vdW-DF3-opt1 predicts that YOsGe3 in I4mm has an electronic density of states near the Fermi level (within about 0.2 eV) of 0.350 states/eV per atom.
LDA gives rhombohedral MgSn4Se5 in R-3m an electronic density of states near the Fermi level (within about 0.2 eV) of 0.032 states/eV per atom.
HSE06 gives TiCu4Al in F-43m an electronic density of states near the Fermi level (within about 0.2 eV) of 0.573 states/eV per atom.
AM05 gives tetragonal TiNbIn2 in P4/mmm an electronic density of states near the Fermi level (within about 0.2 eV) of 0.562 states/eV per atom and a mean carrier speed at the Fermi energy of 4.330 10⁵ m/s.
r²SCAN predicts that hexagonal SiPdGe in P-62m has an electronic density of states near the Fermi level (within about 0.2 eV) of 0.450 states/eV per atom.
HSE12s gives WTi2VC4 in Pmm2 an electronic density of states near the Fermi level (within about 0.2 eV) of 0.529 states/eV per atom.
GGA-PBEsol gives AgAuCuSbTe4 in P222 (on the lattice of AgAuCuVTe4) an electronic density of states near the Fermi level (within about 0.2 eV) of 0.714 states/eV per atom.
AM05 gives YbNi4Cd in F-43m an electronic density of states near the Fermi level (within about 0.2 eV) of 2.143 states/eV per atom.
HSEsol+SOC predicts that D019 Ni3Sn (ε_[1-100] = -2.4%, uniaxial) has an electronic density of states near the Fermi level (within about 0.2 eV) of 0.308 states/eV per atom, a strain energy per atom of 5.522 meV/atom and a uniaxial stress (tension positive) of -6.168 GPa.
TM predicts that A15 V3Ge (ε_[001] = -1.5%, uniaxial) has an electronic density of states near the Fermi level (within about 0.2 eV) of 1.452 states/eV per atom, a strain energy per atom of 2.406 meV/atom and a uniaxial stress (tension positive) of -4.285 GPa.
r²SCAN predicts that tetragonal LaAuGa6 in P4/mmm (5 GPa) has an electronic density of states near the Fermi level (within about 0.2 eV) of 0.240 states/eV per atom.
LDA predicts that tetragonal Y2CuZnAs2O2 in P-4m2 (+2.4% (110) biaxial strain, out-of-plane dimension fixed) has an electronic density of states near the Fermi level (within about 0.2 eV) of 0.187 states/eV per atom, a strain energy per atom of 11.38 meV/atom and a mean biaxial stress (tension positive) of 4.509 GPa.
r²SCAN+rVV10 gives hexagonal BaNiIn in P-6m2 an electronic density of states near the Fermi level (within about 0.2 eV) of 0.858 states/eV per atom and a mean carrier speed at the Fermi energy of 3.963 10⁵ m/s.
HSE06 gives Mg2AgZn2Hg in C2/m (+2.25% biaxial strain in the (001) plane) an electronic density of states near the Fermi level (within about 0.2 eV) of 0.240 states/eV per atom and a mean biaxial stress (tension positive) of 2.975 GPa.
GGA-PBEsol gives hexagonal Sc2N in P63mc ((11-20) plane strained biaxially by +1.2%) an electronic density of states near the Fermi level (within about 0.2 eV) of 0.847 states/eV per atom, a strain energy per atom of 3.209 meV/atom and a mean biaxial stress (tension positive) of 2.628 GPa.
LDA gives La2YO3 in P-3m1 (-1.2% biaxial strain in the (0001) plane) an electronic density of states near the Fermi level (within about 0.2 eV) of 0.448 states/eV per atom, a strain energy per atom of 2.833 meV/atom and a mean biaxial stress (tension positive) of -2.351 GPa.
GGA-PBEsol predicts that trigonal Pt3Ag2Cu in P-3m1 (ε_[11-20] = -1%, uniaxial) has an electronic density of states near the Fermi level (within about 0.2 eV) of 0.412 states/eV per atom, a strain energy per atom of 1.260 meV/atom and a uniaxial stress (tension positive) of -2.797 GPa.
GGA-PBEsol predicts that Ti3C2 in R3m has an electronic density of states near the Fermi level (within about 0.2 eV) of 0.629 states/eV per atom, a free-carrier plasma energy averaged over all directions of 2.478 eV, a ħω_p,ab of 2.732 eV, a ħω_p,c of 1.871 eV, a product of resistivity and electron mean free path, averaged over directions of 22.13 10⁻¹⁶ Ω m² and a ρ_0λ within the basal plane of 18.93 10⁻¹⁶ Ω m².
GGA-PBEsol gives rhombohedral Na2CrSnI6 in R3 an electronic density of states near the Fermi level (within about 0.2 eV) of 0.348 states/eV per atom, a spin polarisation near the Fermi level of 100 % and a largest atomic spin magnetic moment of 3.714 μ_B.
AM05 predicts that rhombohedral In2Al3P3Sb2 in R3m (in the Ga2Al3P3Sb2 lattice) has an electronic density of states near the Fermi level (within about 0.2 eV) of 0.087 states/eV per atom.
SCAN+rVV10 gives orthorhombic Pt2B in Pnnm an electronic density of states near the Fermi level (within about 0.2 eV) of 0.310 states/eV per atom.
GGA-PBEsol gives cubic ScPdCuSn in F-43m an electronic density of states near the Fermi level (within about 0.2 eV) of 0.365 states/eV per atom, a mean carrier speed at the Fermi energy of 5.388 10⁵ m/s, a shear modulus (VRH average) of 32.23 GPa, a modulus of elasticity (Hill average) of 89.19 GPa, an elastic stiffness constant C11 of 140.7 GPa and an elastic stiffness constant C12 of 121.2 GPa.
LDA (VWN) gives VCu2Al in Fm-3m an electronic density of states near the Fermi level (within about 0.2 eV) of 1.010 states/eV per atom, a mean carrier speed at the Fermi energy of 2.098 10⁵ m/s, a spin polarisation near the Fermi level of 61.48 % and a largest atomic spin magnetic moment of 1.045 μ_B.
r²SCAN predicts that tetragonal HfTiMoCu in P4mm has an electronic density of states near the Fermi level (within about 0.2 eV) of 0.871 states/eV per atom and a mean carrier speed at the Fermi energy of 3.676 10⁵ m/s.